First-principles data

Within r2SCAN meta-GGA, the point defect Ag_{Zn} in AlZn₂Sr₄Si₅ [P6̄m2, #187] (on 1 of 6 sublattice sites) (remark: doubtful: the cells may differ in a second way, such as a distortion that only some of them made, so their differences needn't come from the stated change) is found to have a cell length a of 4.216 angstrom and a unit-cell parameter c of 18.78 angstrom. Cd₃LaMg₂ [Amm2, #38] was studied in BLYP (remark: doubtful: it includes the strain energy of another functional's geometry), where its E_form equals -0.19 eV per atom.